Computed values

InGaZnO4 in the amorphous phase, O atom (bonded to 2 In and 1 Ga; 2.96 Å from the defect) at an O vacancy holding one H (charge -1; as H on metal; the missing O was bonded to 3 In and 1 Zn; nearest metals Zn at 1.5 Å, Zn at 1.7 Å, Zn at 1.8 Å, Zn at 2.4 Å and Zn at 3.2 Å) / DFT-r2SCAN (remark: not checked against measurements; a learned potential made the glass; metals trap two of the electrons, and in HSE06 such forms are almost never as stable as charge +1; includes a lasting rearrangement of the glass; without the cell's charged background, about 0.2 eV higher per unit of positive charge; with the core hole its sign may differ) / initial-state chemical shift of the O 1s binding energy from its mean in the defect-free film: 0.12 eV / O 1s binding energy shift without final-state effects, relative to the same atom in the absence of the defect: 0.29 eV